DFT results

DFT-PBE run on (11-20) wurtzite BP surface, film 8.0 angstroms in thickness finished: specific surface energy = 1.62 J/m^2
HSE06@PBE run on WSeTe [P-3m1], sheet, 2 layers finished: theoretical band gap = 1.34 eV
PBE+D3(BJ) run on HfZrP₂Cl₂ [Pm, No. 6] (remark: doubtful) finished: hole conductivity effective mass (directional harmonic mean) = 1.430 m_e
MS2 run on SnGe3O8 [P2] (remark: doubtful: it includes the strain energy of another functional's geometry) finished: ΔH_f = -1.81 eV/atom
WC run on (111) α-Fe surface, film 8.9 angstroms in thickness (remark: doubtful: it includes the strain energy of another functional's geometry) finished: specific surface energy = 3.20 J/m^2 [expt.: Fe (Im-3m): mean surface energy = 2.1 J/m² (generally measured just below the melting point)]
WC run on ordered Ge₁.₅Si₁.₅N₄ [R3, No. 146], O substitutional on N (next to 2 Ge and 1 Si), sublattice concentration 1/16 finished: net μ_spin per cell = 0.926 μB, highest spin moment of any atom = 0.190 μB
DFT-PBE run on MgNi2AgGe2 [Pmn21], (100) surface, 8.1 Å film finished: average distance from each atom to its closest neighbor = 2.471 Å, slab thickness between the outermost nuclei = 6.578 Å, minimum distance between any two atoms = 2.304 Å
HSE06@PBE run on CdO, (110) film, about 9 Å thick, with Mg for the outermost Cd finished: theoretical band gap = 2.14 eV
DFT-PBEsol run on hexagonal La2O3 [P-3m1], under -1% of biaxial strain in the (0001) plane finished: theoretical largest E_g near the Fermi energy = 3.827 eV, theoretical E_gap (HOMO-LUMO) = 3.827 eV [expt.: unstrained La2O3 (P-3m1): band gap = 5.5 eV]
DFT-PBEsol run on AgInTe2 [I-42d] finished: Hill shear modulus = 14.48 GPa, Young's modulus E in the Hill approximation = 39.19 GPa, single-crystal elastic constant C11 = 56.18 GPa, single-crystal elastic constant C12 = 38.65 GPa, single-crystal elastic constant C13 = 38.64 GPa, single-crystal elastic constant C33 = 56.07 GPa
MEAM (force field) run on (110) CsCl-type FeAl surface, film 4.0 angstroms in thickness finished: specific surface energy = 1.55 J/m^2
DFT-PBEsol run on (101) NbS₂ surface [P4₂/mnm, No. 136], film 8.7 angstroms in thickness (remark: doubtful) finished: electronic DOS in a window of about ±0.2 eV centered on the Fermi energy = 0.368 states/eV per atom